DFT results

With PBEsol on HSE06 geometries, we obtain for the carbon–magnesium complex (C_Al–Mg_Al) in alpha-Al2O3 (space group R-3c) (charge -1, spin 1/2, about C1 symmetry, nucleus: O with 1 C at 1.37 Å, 1 Mg at 2.01 Å and 2 Al at 2.08 to 2.12 Å, 1.37 Å from the atom with the most spin) an isotropic part of the ¹⁷O hyperfine tensor of -21.9 MHz, an anisotropic ¹⁷O hyperfine coupling constant b (A∥ = a + 2b) of -12.1 MHz, a ¹⁷O nuclear quadrupole coupling e²Qq/h of -8.91 MHz and a Voronoi atomic spin population ρ of 0.069 electrons. Calculations on an osmium-on-tin substitution in rutile SnO2 (space group P42/mnm) (charge +1, spin 3/2, about D2h symmetry, nucleus: O with 3 Sn at 2.05 to 2.07 Å, 4.24 Å from the atom with the most spin, mean of 8 alike) with r2SCAN on HSE06 geometries (remark: in a test radical the isotropic part was over 25% off the all-electron value) yield an isotropic part of the ¹⁷O hyperfine tensor of -0.73 MHz and an anisotropic ¹⁷O hyperfine coupling constant b (A∥ = a + 2b) of -0.30 MHz. With r2SCAN on HSE06 geometries, we obtain for the niobium–vacancy complex (Nb_Hf–V_O) in monoclinic HfO2 (space group P21/c) (charge +2, spin 1/2, on the O site with 3 Hf at a mean 2.08 Å, about C1 symmetry, nucleus: O with 1 Nb at 1.97 Å and 2 Hf at 2.12 to 2.17 Å, 1.97 Å from the atom with the most spin) (remark: in a test radical the isotropic part was over 25% off the all-electron value) an isotropic part of the ¹⁷O hyperfine tensor of -1.70 MHz and an anisotropic ¹⁷O hyperfine coupling constant b (A∥ = a + 2b) of -5.81 MHz. Calculations on Zn on Ga's site next to interstitial H in β-Ga2O3 (space group C2/m) (charge +1, spin 1/2, on the Ga site with 4 O at a mean 1.84 Å, about C1 symmetry, nucleus: O with 2 Ga at 1.91 to 2.04 Å and 1 Zn at 2.01 Å, with the most spin) with PBEsol on HSE06 geometries yield an isotropic part of the ¹⁷O hyperfine tensor of -34.0 MHz, an anisotropic ¹⁷O hyperfine coupling constant b (A∥ = a + 2b) of -81.0 MHz, a ¹⁷O nuclear quadrupole coupling e²Qq/h of -5.02 MHz and a Voronoi atomic spin population ρ of 0.527 electrons. Calculations on a selenium-on-oxygen substitution in monoclinic ZrO2 (space group P21/c) (charge -1, spin 1/2, on the O site with 3 Zr at a mean 2.09 Å, about C1 symmetry, nucleus: O with 4 Zr at 2.15 to 2.27 Å, 2.27 Å from the atom with the most spin) with DFT-HSE06 yield an isotropic part of the ¹⁷O hyperfine tensor of 1.85 MHz, an anisotropic ¹⁷O hyperfine coupling constant b (A∥ = a + 2b) of -2.01 MHz, a ¹⁷O nuclear quadrupole coupling e²Qq/h of -0.81 MHz, an asymmetry of the EFG tensor of 0.74, a Voronoi atomic spin population ρ of 0.023 electrons and a local p-channel spin population (PAW-sphere projection) of 0.002 electrons. Calculations on the gallium–nitrogen complex (Ga_Hf–N_O) in ordered Hf0.5Zr0.5O2 (space group Pc) (polar orthorhombic phase, Hf and Zr in alternate (001) planes, charge +1, spin 1/2, on the O site with 2 Hf and 1 Zr at a mean 2.11 Å, about C1 symmetry, nucleus: O with 1 Hf at 2.11 Å, 2 Zr at 2.11 to 2.23 Å and 1 Ga at 2.15 Å, 2.97 Å from the atom with the most spin) with DD-PBE0 on HSE06 geometries yield an isotropic part of the ¹⁷O hyperfine tensor of -2.31 MHz, an anisotropic ¹⁷O hyperfine coupling constant b (A∥ = a + 2b) of -1.14 MHz, a ¹⁷O nuclear quadrupole coupling e²Qq/h of -1.60 MHz and a Voronoi atomic spin population ρ of 0.005 electrons. Calculations on B on Mg's site next to Sc on Mg's site in MgO (space group Fm-3m) (charge +1, spin 1/2, about Cs symmetry, nucleus: O with 5 Mg at 1.97 to 2.05 Å, 2.77 Å from the atom with the most spin) with PBEsol on HSE06 geometries yield an isotropic part of the ¹⁷O hyperfine tensor of -44.8 MHz, an anisotropic ¹⁷O hyperfine coupling constant b (A∥ = a + 2b) of -4.20 MHz, a ¹⁷O nuclear quadrupole coupling e²Qq/h of 1.29 MHz and a Voronoi atomic spin population ρ of 0.040 electrons. With r2SCAN on HSE06 geometries, we obtain for the gallium–hydrogen complex (Ga_Ti–H_i) in rutile TiO2 (space group P42/mnm) (charge -1, spin 1/2, about C1 symmetry, nucleus: O with 3 Ti at 1.86 to 2.04 Å, 2.04 Å from the atom with the most spin) (remark: in a test radical the isotropic part was over 25% off the all-electron value) an isotropic part of the ¹⁷O hyperfine tensor of 3.64 MHz and an anisotropic ¹⁷O hyperfine coupling constant b (A∥ = a + 2b) of -1.97 MHz. With DFT-HSE06, we obtain for the fluorine–strontium complex (F_O–Sr_La) in hexagonal La2O3 (charge +1, spin 1/2, on the O site with 6 La at a mean 2.73 Å, about C1 symmetry, nucleus: O with 3 La at 2.34 to 2.49 Å and 1 Sr at 2.43 Å, 3.06 Å from the atom with the most spin) (remark: a lower, rearranged state exists) an isotropic part of the ¹⁷O hyperfine tensor of -5.86 MHz, an anisotropic ¹⁷O hyperfine coupling constant b (A∥ = a + 2b) of -8.28 MHz, a ¹⁷O nuclear quadrupole coupling e²Qq/h of -1.55 MHz, an asymmetry of the EFG tensor of 0.29, a Voronoi atomic spin population ρ of 0.047 electrons and a l = 0 projected spin population in the atom's PAW sphere of 0.001 electrons. Calculations on the aluminum–phosphorus complex (Al_Si–P_Si) in hafnon (HfSiO4) (charge -1, spin 1/2, about C1 symmetry, nucleus: O with 1 P at 1.60 Å and 2 Hf at 2.24 to 2.27 Å, 1.6 Å from the atom with the most spin) with DFT-HSE06 (remark: this charge is never the stable one) yield an isotropic part of the ¹⁷O hyperfine tensor of -15.4 MHz, an anisotropic ¹⁷O hyperfine coupling constant b (A∥ = a + 2b) of -3.88 MHz, a ¹⁷O nuclear quadrupole coupling e²Qq/h of -5.97 MHz, an asymmetry of the EFG tensor of 0.40, a Voronoi atomic spin population ρ of 0.023 electrons and a l = 0 projected spin population in the atom's PAW sphere of 0.002 electrons. Calculations on Y on Ge's site in α-quartz GeO2 (space group P3121) (charge +1, spin 1, about C1 symmetry, nucleus: O with 1 Ge at 1.78 Å, with the most spin) with DFT-HSE06 (remark: a lower, rearranged state exists; the ground state is unsure) yield an isotropic part of the ¹⁷O hyperfine tensor of -21.6 MHz, an anisotropic ¹⁷O hyperfine coupling constant b (A∥ = a + 2b) of -67.9 MHz, a ¹⁷O nuclear quadrupole coupling e²Qq/h of -14.5 MHz, an asymmetry of the EFG tensor of 0.86, a Voronoi atomic spin population ρ of 0.967 electrons and a l = 0 projected spin population in the atom's PAW sphere of 0.012 electrons.